Computed values

- polar Pca2₁ phase of ZrO₂ with 3.12 cat.% Zn and compensating vacancies on 1.56% of O sites, clamped to the polar phase's (001) plane at -2% biaxial strain, in its own lowest orientation, one quasi-random Zr31ZnO63 cell: LDA (remark: not checked against measurements) energy difference from the polar Pca2_1 film, E − E_film(Pca2_1) -24.7 meV per formula unit
- tetragonal ZrO₂:Ti (P42/nmc, Ti at 12.5% of cations), clamped to the polar phase's (111) plane at -2% biaxial strain, in its own lowest orientation, one quasi-random Zr28Ti4O64 cell: r2SCAN+rVV10 (remark: this method missed its lab check; the tetragonal cell is distorted, and is tetragonal only on average) energy difference from the polar Pca2_1 film, E − E_film(Pca2_1) -16.0 meV per formula unit
- neodymium-doped tetragonal HfO₂ (space group P42/nmc) with Nd on 6.25% of its cation sites and compensating vacancies on 1.56% of its O sites, clamped to the polar phase's (111) plane at -2% biaxial strain, in its own lowest orientation, one quasi-random Hf30Nd2O63 cell: r2SCAN+rVV10 (remark: this method missed its lab check; the tetragonal cell is distorted, and is tetragonal only on average) energy difference from the polar Pca2_1 film, E − E_film(Pca2_1) 10.0 meV per formula unit
- polar orthorhombic (Pca21) ZrO2 with Sc on 12.5% of the cation sites and compensating vacancies on 3.12% of the O sites, clamped to the polar phase's (001) plane at 0% biaxial strain, in its own lowest orientation, one quasi-random Zr28Sc4O62 cell: HSE06 on r2SCAN+rVV10 geometries (remark: not checked against measurements) energy difference from the polar Pca2_1 film, E − E_film(Pca2_1) 0.0 meV per formula unit
- HfO₂ with the monoclinic P21/c structure and 12.5% cationic substitution by Ti, clamped to the polar phase's (001) plane at -2% biaxial strain, in its own lowest orientation, one quasi-random Hf28Ti4O64 cell: PBEsol (remark: not checked against measurements) energy difference from the polar Pca2_1 film, E − E_film(Pca2_1) -59.9 meV per formula unit
- scandium-doped tetragonal Hf₀.₅Zr₀.₅O₂ (space group P42/nmc) with Sc on 12.5% of its cation sites and compensating vacancies on 3.12% of its O sites, clamped to the polar phase's (111) plane at 0% biaxial strain, in its own lowest orientation, one quasi-random Hf14Zr14Sc4O62 cell: r2SCAN+rVV10 (remark: this method missed its lab check) energy difference from the polar Pca2_1 film, E − E_film(Pca2_1) 5.6 meV per formula unit
- polar orthorhombic (Pca21) ZrO2 with La on 12.5% of the cation sites and compensating vacancies on 3.12% of the O sites, clamped to the polar phase's (001) plane at +2% biaxial strain, in its own lowest orientation, one quasi-random Zr28La4O62 cell: PBEsol (remark: not checked against measurements; the polar phase is strongly distorted; the best-oriented polar phase is strongly distorted) energy difference from the polar Pca2_1 film, E − E_film(Pca2_1) -14.9 meV per formula unit
- polar orthorhombic (Pca21) Hf0.5Zr0.5O2 with Ga on 12.5% of the cation sites and compensating vacancies on 3.12% of the O sites, clamped to the polar phase's (111) plane at 0% biaxial strain, in its own lowest orientation, one quasi-random Hf14Zr14Ga4O62 cell: r2SCAN+rVV10 (remark: not checked against measurements) energy difference from the polar Pca2_1 film, E − E_film(Pca2_1) -2.2 meV per formula unit
- polar Pca2₁ phase of ZrO₂ with 6.25 cat.% La and compensating vacancies on 1.56% of O sites, clamped to the polar phase's (001) plane at -3% biaxial strain, in its own lowest orientation, one quasi-random Zr30La2O63 cell: LDA (remark: not checked against measurements) energy difference from the polar Pca2_1 film, E − E_film(Pca2_1) -55.7 meV per formula unit
- tetragonal P42/nmc phase of ZrO₂ with 1.56% of the O sublattice left vacant without charge compensation, clamped to the polar phase's (001) plane at 0% biaxial strain, in its own lowest orientation, Zr32O63 cell: PBEsol (remark: the same calculation in r2SCAN+rVV10 missed its lab check) energy difference from the polar Pca2_1 film, E − E_film(Pca2_1) 31.5 meV per formula unit
- antipolar Pbca-ZrO₂ with 12.5% of the host cations replaced by cerium, clamped to the polar phase's (111) plane at -2% biaxial strain, in its own lowest orientation, one quasi-random Zr28Ce4O64 cell: HSE06 on r2SCAN+rVV10 geometries (remark: not checked against measurements) energy difference from the polar Pca2_1 film, E − E_film(Pca2_1) -3.4 meV per formula unit
- P42/nmc-phase Hf₀.₅Zr₀.₅O₂ (tetragonal), clamped to the polar phase's (101) plane at +2% biaxial strain, in its own lowest orientation, one quasi-random Hf16Zr16O64 cell: PBEsol (remark: the same calculation in r2SCAN+rVV10 missed its lab check; the tetragonal cell is distorted, and is tetragonal only on average) energy difference from the polar Pca2_1 film, E − E_film(Pca2_1) 33.1 meV per formula unit